DFT-r2SCAN run on scheelite-type ZrGeO4 finished: slope of the CB edge energy vs. temperature at room temperature in a fixed cell = -0.25 meV/K, CBM ZPR (fixed lattice) = -235 meV, CBM renormalization at room temperature without thermal expansion = -271 meV
HSE06+SOC run on Cu3TaTe3Se (space group R3m) finished: ratio of electrical conductivity to relaxation time at 900 K without doping = 0.00039 ×10¹⁸ per Ω m s